Computed values

According to DFT (r2SCAN), a neutral missing rhenium atom in Re3InN6 (space group P6322) (Re-rich) has a defect formation enthalpy ΔHf of 8.19 eV.
According to r2SCAN+rVV10, IrMgAc3 (space group R3m) has a volume of 33.3 A^3/atom.
At the r2SCAN+rVV10 level, NiBi2O4 (space group P21/c) shows a shear modulus of elasticity of 26 GPa and a Young's modulus (Y) of 67 GPa.
According to DFT (r2SCAN), Cd3Bi2I12 (space group P-31m) has a net magnetization of 0.00 Bohr magnetons per atom.